Simulation summary

Task: estimate the r²SCAN result for PtCoNi2Ge4 (space group Pm, #6).
Answer: mean distance from Ni to its 10 nearest neighbours 2.602 Å and mean distance from Co to its 10 nearest neighbours 2.549 Å

Q: What does r²SCAN give for Y4Ni3PdSi2 (space group Cm)?
A: The mean distance from Ni to its 10 nearest neighbours is 2.763 Å and the mean distance from Pd to its 10 nearest neighbours is 2.815 Å.

Q: What does r²SCAN give for Ni5AgAu2In16 (space group I222, #23)?
A: The mean distance from Ni to its 10 nearest neighbours is 2.766 Å.

Q: What does PBEsol give for Fe4CoNiSn6 (space group Immm, #71)?
A: The mean distance from Ni to its 10 nearest neighbours is 2.611 Å.